Calculated properties

formula, symmetry, system, functional, frequency below which heat is carried (50%) [cm-1], frequency below which heat is carried (90%) [cm-1]
ScAsO4, "Cmcm, no. 63", at a temperature of 600 K, r2SCAN meta-GGA, 81, 275
PrYbSe3, "Cmcm, no. 63", at a temperature of 600 K, r2SCAN+rVV10, 46, 124
Mg4CdS5, P3m1, at 300 K, r2SCAN meta-GGA, 92, 169
ZnSb2O6, P42/mnm, at 600 K, r2SCAN meta-GGA, 82, 208
PtGeTe, P213, at 600 K, r2SCAN meta-GGA, 57, 99
GaVO4, C2/m, at 300 K, r2SCAN meta-GGA, 71, 372
Cu2PdO4, "P-1, no. 2", at a temperature of 600 K, r2SCAN meta-GGA, 80, 204
K2Be(C2O4)2, "Pnma, no. 62", at a temperature of 300 K, r2SCAN meta-GGA, 45, 93
ZnPdGaO4, "C2/m, no. 12", at a temperature of 300 K, r2SCAN meta-GGA, 71, 176
Gd3InO6, "R-3, no. 148", at a temperature of 600 K, r2SCAN meta-GGA, 50, 125
LuBiO4, C2/c, at 300 K, r2SCAN meta-GGA, 59, 255
KBS2O8, "P4/ncc, no. 130", at a temperature of 300 K, r2SCAN meta-GGA, 65, 556